HfSnS2Se2, neutral vacancy on the hafnium sublattice (V_Hf) in a sheet, 36-atom cell by PBEsol => thickness between the outermost atoms 4.178 Å, mean outward NN displacement Δr around the defect -0.262 Å, greatest distance moved by any host atom 0.727 Å